Computed values

compound  symmetry  system  theory  remark  result
Fe3 Ni1 Pt2  C2/m  -  EAM (force field)  -  bulk modulus 173 GPa
Cd3 S1 Se6 Zn4  Cm  -  CAM-B3LYP  -  calculated E_gap 4.6 eV
Ag1 Co2 Hf2  P4/mbm  -  DFT-r2SCAN  -  C44 72.56 GPa; VRH Poisson's ratio 0.311; longitudinal wave velocity of the polycrystalline aggregate 4.480 km/s; S-wave velocity of the polycrystalline material 2.344 km/s; Debye temperature derived from elastic moduli 311.1 K
C4H10N2O4  Pccn  (010)-plane biaxial strain: -2%  r²SCAN+D3(BJ)  doubtful  hole effective mass mh* harmonically averaged over directions 6.111 m_e